Simulation summary

| formula | symmetry | system | theory | remark | result | observed |
|---|---|---|---|---|---|---|
| MnP-type palladium monosilicide | Pnma | - | optPBE-vdW | - | near-Fermi-level density of states (DOS, window half-width ≈ 0.2 eV) 0.258 states/eV per atom | - |
| Heusler MnNi2Sb | Fm-3m | +2% uniaxial strain along [001] | DFT (LDA) | - | near-Fermi-level density of states (DOS, window half-width ≈ 0.2 eV) 0.558 states/eV per atom; Fermi velocity averaged over the Fermi surface 4.500 10⁵ m/s; spin polarization ratio near the Fermi energy -6.64 %; maximum local spin moment 3.330 μ_B | - |
| HfIrPd | Cmcm | - | DFT-r2SCAN | - | near-Fermi-level density of states (DOS, window half-width ≈ 0.2 eV) 0.530 states/eV per atom; Hill-averaged shear modulus GH 60.36 GPa; isotropic Young's modulus in the Voigt–Reuss–Hill (VRH) scheme 165.2 GPa; Poisson's ratio νH in the Hill approximation 0.368; vL (polycrystal) 4.297 km s⁻¹; vt (polycrystal) 1.963 km s⁻¹ | - |
| NbTa₂W₅ | Pm | - | HSE03 | - | near-Fermi-level density of states (DOS, window half-width ≈ 0.2 eV) 0.495 states/eV per atom | - |
| niobium tetrafluoride | I4/mmm | biaxially strained by +3% in the (001) plane | DFT-r2SCAN | doubtful: the average over energy may be far from the value at the Fermi level itself, and can even change the other way | near-Fermi-level density of states (DOS, window half-width ≈ 0.2 eV) 0.358 states/eV per atom | - |
| Nb₂AlN | P6₃/mmc | biaxially strained by -1.2% in the (101̄0) plane | DFT-HSE06 | - | near-Fermi-level density of states (DOS, window half-width ≈ 0.2 eV) 0.201 states/eV per atom; ΔE vs. the undeformed cell 4.858 meV per atom; average in-plane stress (tensile positive) -4.576 GPa | - |
| Ta₃Co | Cmcm | - | DFT-r2SCAN | doubtful: a missing or small moment may come from starting with too little spin, or none | near-Fermi-level density of states (DOS, window half-width ≈ 0.2 eV) 1.016 states/eV per atom | - |
| NiAgCu₆ | Pmm2 | +2% biaxial strain in (010), no Poisson relaxation | DFT-r2SCAN | - | near-Fermi-level density of states (DOS, window half-width ≈ 0.2 eV) 0.385 states/eV per atom; ΔE vs. the undeformed cell 10.54 meV per atom; average in-plane stress (tensile positive) 6.535 GPa | - |
| La₃Cu₂Sn₄ | C2/m | - | DFT-PBEsol | - | near-Fermi-level density of states (DOS, window half-width ≈ 0.2 eV) 0.426 states/eV per atom; Hill-averaged shear modulus GH 40.91 GPa; isotropic Young's modulus in the Voigt–Reuss–Hill (VRH) scheme 102.6 GPa; Poisson's ratio νH in the Hill approximation 0.254; vL (polycrystal) 4.112 km s⁻¹; vt (polycrystal) 2.361 km s⁻¹ | - |
| uranium antimonide | P6₃/mmc | initialized in the wurtzite phase | DFT-r2SCAN | - | near-Fermi-level density of states (DOS, window half-width ≈ 0.2 eV) 0.294 states/eV per atom; Fermi velocity averaged over the Fermi surface 1.677 10⁵ m/s; spin polarization ratio near the Fermi energy 93.57 %; maximum local spin moment 2.812 μ_B; E − E_rocksalt 296.4 meV per atom | USb (NaCl type, Fm-3m): ordered moment = 2.8 μB (for U) |
| Pb3HgTe4 | P4/mmm | at 8 GPa | DFT-r2SCAN | doubtful: the average over energy may be far from the value at the Fermi level itself, and can even change the other way | near-Fermi-level density of states (DOS, window half-width ≈ 0.2 eV) 0.252 states/eV per atom | - |
| Mg₂Au₂Ga | Immm | biaxially strained by +3% in the (010) plane | WC | - | near-Fermi-level density of states (DOS, window half-width ≈ 0.2 eV) 0.314 states/eV per atom | - |
| Fe₄CoNi₃ | P4/mmm | - | DFT-r2SCAN | - | near-Fermi-level density of states (DOS, window half-width ≈ 0.2 eV) 0.670 states/eV per atom; spin polarization ratio near the Fermi energy -61.29 %; maximum local spin moment 2.957 μ_B | - |
| Sr2Ir2GeSi | P4mm | - | DFT-HSE06 | - | near-Fermi-level density of states (DOS, window half-width ≈ 0.2 eV) 0.381 states/eV per atom | - |
| CdSnSTe | R3m | - | DFT-PBEsol | - | near-Fermi-level density of states (DOS, window half-width ≈ 0.2 eV) 0.168 states/eV per atom | - |
| NaUO4 | R-3m | +2.4% biaxial strain in the (0001) plane | HSE12s | - | near-Fermi-level density of states (DOS, window half-width ≈ 0.2 eV) 0.178 states/eV per atom; ΔE vs. the undeformed cell 13.37 meV per atom; average in-plane stress (tensile positive) 6.492 GPa | - |
| Fe₅PtPdNi | Amm2 | biaxially strained by -0.5% in the (001) plane | DFT-PBEsol | - | near-Fermi-level density of states (DOS, window half-width ≈ 0.2 eV) 0.913 states/eV per atom; spin polarization ratio near the Fermi energy -47.82 %; maximum local spin moment 2.657 μ_B; ΔE vs. the undeformed cell 0.429 meV per atom; average in-plane stress (tensile positive) -0.918 GPa | - |
| SeTe | C2/m | biaxially strained by -2% in the (001) plane | MN12-SX | - | near-Fermi-level density of states (DOS, window half-width ≈ 0.2 eV) 0.196 states/eV per atom; Fermi velocity averaged over the Fermi surface 8.819 10⁵ m/s | - |
| Rh₃Pd₂ | R3̄m | - | DFT-r2SCAN | - | near-Fermi-level density of states (DOS, window half-width ≈ 0.2 eV) 1.429 states/eV per atom | - |
| C15 NbCr₂ | - | -1% uniaxial strain parallel to [110] | DFT-r2SCAN | - | near-Fermi-level density of states (DOS, window half-width ≈ 0.2 eV) 1.009 states/eV per atom; ΔE vs. the undeformed cell 0.711 meV per atom; applied uniaxial stress (σ > 0 for tension) -1.687 GPa | - |
| orthorhombic CuGeO3 | Pmma | +3% shear strain between [001] and [100] | rev-vdW-DF2 | - | near-Fermi-level density of states (DOS, window half-width ≈ 0.2 eV) 0.250 states/eV per atom; spin polarization ratio near the Fermi energy -42.93 %; maximum local spin moment 0.591 μ_B; ΔE vs. the undeformed cell 0.808 meV per atom; τ 0.685 GPa | - |
| Hf₃V | Cmcm | - | SCAN | - | near-Fermi-level density of states (DOS, window half-width ≈ 0.2 eV) 1.179 states/eV per atom | - |
| LaPtSnSi | Cmcm | - | DFT (LDA) | - | near-Fermi-level density of states (DOS, window half-width ≈ 0.2 eV) 0.362 states/eV per atom | - |
| HfNi2Al5 | I4/mmm | - | optB88-vdW | - | near-Fermi-level density of states (DOS, window half-width ≈ 0.2 eV) 0.309 states/eV per atom | - |